Simulation summary

compound & system & method & remark & reaction energy for dissociation into adsorbed fragments of 3 and 3 atoms [eV] \\
\hline
Ru_6/CH3–Si(111) (one CH3 on each top-layer Si atom) & lowest-energy geometry found, no chemical reaction with the support & GGA-PBEsol & the same calculation in r2SCAN+rVV10 missed its lab check; rests on an intact structure that is metastable against reacting with the surface & 7.56 \\